| Crystal | Symmetry | Case | Theory | Superconducting temperature by anisotropic Eliashberg theory in r2SCAN, with any correction for spin-orbit coupling [K] |
|---|---|---|---|---|
| MgAl3 | P3m1 | spin-orbit: if heavy | anisotropic Eliashberg theory in r2SCAN | 1.7 |
| CuScTiBSe2 | P3m1 | spin-orbit: if heavy | anisotropic Eliashberg theory in r2SCAN | 0.2 |
| Ti3Al2O | P4132 | - | anisotropic Eliashberg theory in r2SCAN | 0.1 |
| Co3Be4B2 | P-62m | spin-orbit: if heavy | anisotropic Eliashberg theory in r2SCAN | 0.0 |
| ScTiNi2 | P4/mmm | spin-orbit: if heavy | anisotropic Eliashberg theory in r2SCAN | 4.1 |
| Mg2TiB6 | P6/mmm | spin-orbit: if heavy | anisotropic Eliashberg theory in r2SCAN | 40.7 |
| LiC5 | C2/m | spin-orbit: if heavy | anisotropic Eliashberg theory in r2SCAN | 2.1 |
| TiNb2C3 | Immm | - | anisotropic Eliashberg theory in r2SCAN | 7.6 |
| Li5RhN4 | P4/m | spin-orbit: if heavy | anisotropic Eliashberg theory in r2SCAN | 3.5 |
| LiAlB4 | P6/mmm | spin-orbit: if heavy | anisotropic Eliashberg theory in r2SCAN | 23.0 |
| LaRuRh2Si2 | Imma | spin-orbit: if heavy | anisotropic Eliashberg theory in r2SCAN | 0.8 |
| Zr2NbSe | P4/nmm | spin-orbit: if heavy | anisotropic Eliashberg theory in r2SCAN | 5.6 |
| niobium digermanide | P6222 | spin-orbit: if heavy | anisotropic Eliashberg theory in r2SCAN | 7.9 |
| Sc2O | I41/amd | - | anisotropic Eliashberg theory in r2SCAN | 0.0 |
| Sc4ZrC2N3 | R-3m | spin-orbit: if heavy | anisotropic Eliashberg theory in r2SCAN | 0.0 |
| Sc8CO7 | Fm-3m | spin-orbit: if heavy | anisotropic Eliashberg theory in r2SCAN | 6.2 |
| ZrNbCN | P4/nmm | spin-orbit: if heavy | anisotropic Eliashberg theory in r2SCAN | 21.4 |
| ZnGa3 | Cm | spin-orbit: if heavy | anisotropic Eliashberg theory in r2SCAN | 1.0 |
| TiZn2In | P4/mmm | - | anisotropic Eliashberg theory in r2SCAN | 0.0 |
| Y2BC | C2/m | spin-orbit: if heavy | anisotropic Eliashberg theory in r2SCAN | 0.3 |
| LiAl3B8 | P6/mmm | spin-orbit: if heavy | anisotropic Eliashberg theory in r2SCAN | 7.3 |
| scandium dodecaboride | I-42m | spin-orbit: if heavy | anisotropic Eliashberg theory in r2SCAN | 2.5 |
| Ca2Tc6Zn7 | P31m | spin-orbit: if heavy | anisotropic Eliashberg theory in r2SCAN | 0.4 |
| Ti3NbN4 | P-3m1 | - | anisotropic Eliashberg theory in r2SCAN | 3.8 |